First-principles data

Nb3VO6(SO4)4 (P1) | TASK | calculated band gap: 2.00 eV
As2Te3 (Cm) | G0W0 with spin-orbit coupling | calculated band gap: 0.56 eV; vs experimental value: As2Te3 (monoclinic, C2/m): band gap 1.0 eV (0 K)
ordered AlSb0.75As0.25 (Pmn21) | r2SCAN+rVV10 | net moment: 0.00 μB/atom
Al2Si2O7 (P-31m) | DFT-r2SCAN | net moment: 0.00 μB/atom